First-principles data

1. InGaZnO$_4$ quenched into the amorphous state at 3 K ps⁻¹, In atom (bonded to 6 O at 2.10 to 2.35 Å), pristine structure from quench run 8: r²SCAN with semicore states (remark: such values missed their lab check, which had only other elements; a learned potential made the glass) quadrupole coupling C_Q of ¹¹⁵In -236 MHz